First-principles data

With r²SCAN+rVV10, we obtain for the band of the symmetric N-H stretch of weakly hydrogen-bonded NH2 bonded to Al (4 modes per cell) at the reacting site after the step N-H* + MoO2Cl2 → N-MoO2Cl* + HCl on (NH₂ + H)/AlN(10-10) at full coverage (one NH₂ atop each surface Al, one H atop each surface N) (0.9 nm² cell) (remark: the product may have lower forms) a mean length of the stretching bonds of 1.016 Å, a Cartesian force constant between the bond's two atoms (along the bond) of 40.1 eV/Å² and a hydrogen-bond length from H to N or O of 2.33 Å.